Calculated properties

Calculations on trichloro(cyclopentadienyl)hafnium adsorbed on a full inhibitor layer of bis(dimethylamino)dimethylsilane (bound by SiMe2(NMe2)2 → SiC4H12N* + C2H6N*; 1.3 per nm²) on clean (110) surface of tungsten (in-plane cell area 1.48 nm²) with optB88-vdW//r2SCAN+rVV10 (remark: not checked against measurements) yield a molecular E_ads, negative for exothermic adsorption of -0.67 eV.
With B3LYP-D4/C-PCM, we obtain for the third transition state of the Si-Ge cleavage reaction in the aqueous etching of SiGe by HF (modeled with the Si(GeH3)2(OH)-GeH3 cluster) (3 further explicit waters, etchant at 1 mol/L, associative path; at this point: 2 H transfers) a Si–Ge(leaving group) distance of 4.176 Å and a magnitude of the unstable-mode frequency of 1121 cm-1.